1. a free-standing (111) film of 6 cation layers cut from polar orthorhombic (Pca21) ZrO2, polar axis c, 1×2 cell, with 2 × (OH⁻ added on the positive face and H⁺ added on the negative face), doped with 2 Al for Zr and 1 O vacancy per 92 Å² cell, dopants in the middle layers: one-shot HSE06 on r²SCAN+rVV10 orbitals and geometries (remark: not checked against measurements) solution energy (taking up corundum and giving off monoclinic ZrO2) 1.613 eV per Al
2. vacuum-separated HfO₂ (010) slab containing 6 cation planes and constructed from the non-centrosymmetric orthorhombic structure (space group Pca2_1), polar axis c, 2×1 cell, bare, doped with 2 Al for Hf and 1 O vacancy per 53 Å² cell, dopants in the outermost cation layer at the face with the higher vacuum level before doping: LDA on r²SCAN+rVV10 geometries (remark: not checked against measurements) solution energy (taking up corundum and giving off monoclinic HfO2) 0.253 eV per Al, change on doping in the vacuum-level step (face with the higher vacuum level before doping minus face with the lower vacuum level before doping) -0.25 eV
3. unsupported (101) thin film of I41/amd anatase TiO₂ with a thickness of 6 metal-atom layers, 2 × 1 lateral supercell, no passivation, Al_Ti ×1 and F_O ×1 per 39 Å² cell, dopants in the second cation plane: r²SCAN on r²SCAN+rVV10 geometries (remark: not checked against measurements) solution energy (taking up corundum and HF and giving off rutile TiO2 and H2O) -0.443 eV per Al, change on doping in the vacuum-level step (face near the dopants minus far face) 0.07 eV